Calculated properties

When an O vacancy decorated with NH near the interface of amorphous HfO2 on amorphous InGaZn4O7 (0.2 Å into the a-HfO2 from interface 1) is calculated with r2SCAN (remark: one site in one model; the glass itself may hold the carrier; the passivant doesn't stay bonded at the defect; the defect moves or rebonds away from this site; includes a wider rearrangement of the stack; its depth differs with its charge; the same calculation in HSE06 missed its lab check), the (+4/+3) charge transition level above the a-InGaZn4O7 VBM is 0.55 eV.
When interstitial O near the interface of amorphous Al2O3 on amorphous InGaZn4O7 (0.1 Å into the amorphous Al2O3 from interface 1, bonded to 2 O at charge +2, bonded to 2 Al + 3 Zn at charge -2) is calculated with TASK (remark: one site in one model; the glass itself may hold the carrier; not converged with the cell's size; its depth differs with its charge; the same calculation in HSE06 missed its lab check), the (+2/0) charge transition level above the a-InGaZn4O7 VBM is 0.10 eV.